Calculations on a Ge-for-Y substitution next to a Hf-for-Y substitution in C-type Y2O3 (charge-state-specific ground-state geometry) with DD-r²SCAN (remark: the supercell may bias an open shell's anisotropy; not checked against measurements) yield a biaxial strain coefficient of the defect formation energy ((001) plane, tensile positive), lowest value over all orientations, charge state -1, Fermi energy at the valence-band edge of -73 meV/%, a maximum dE_f/dε over defect orientations for biaxial tensile strain in the (001) plane, q = -1, EF at the VBM of 61 meV/%, a rate of change of the formation energy with uniaxial-stress tensile strain along [110], q = -1, Fermi energy at the valence band edge, lowest value over orientations of -56 meV/% and a maximum strain derivative of the defect formation energy over orientations, uniaxial tension along [110], charge state -1, Fermi level at the VBM of 73 meV/%.
With PBE0-D3(BJ) on r²SCAN+rVV10 geometries, we obtain for one H2O molecule in a-La2Si2O7 (at one cell's bottleneck, in a ring of 3 La, 1 Si and 4 O atoms, centred 1.66 Å from the nearest atom of the undisturbed glass, closest contact H to O 1.40 Å) (remark: not checked against measurements; a learned potential made the glass; bonds of the glass change; for the intact gas, which may also react with the glass) a permeation barrier (highest point on the lowest-barrier path through the glass, relative to the free gas) of 0.79 eV.
With HSE06 on r²SCAN geometries, we obtain for an In atom (bonded to 5 O at 2.12 to 2.22 Å) in amorphous ternary oxide containing indium and zinc in a mole ratio of 2 to 1 (melt-quench model no. 4, without defects) (remark: such values missed their lab check, which had only other elements; a learned potential made the glass) a ¹¹⁵In nuclear quadrupole coupling constant (C_Q) of 265 MHz.
Calculations on an O atom (bonded to 1 In and 3 Zn; 3.83 Å from the defect) at interstitial H (charge +1; as a hydroxyl; nearest metals Zn at 2.4 Å, Zn at 2.4 Å, Zn at 2.5 Å, Zn at 2.6 Å and Zn at 2.7 Å) in amorphous ternary oxide containing indium and zinc in a mole ratio of 1 to 5 with r²SCAN (remark: such values missed their lab check; a learned potential made the glass; includes a lasting rearrangement of the glass; the sign means little, as η is near 1) yield a ¹⁷O quadrupole coupling C_Q (eQV_zz/h) of -2.86 MHz and an EFG tensor asymmetry of 0.94.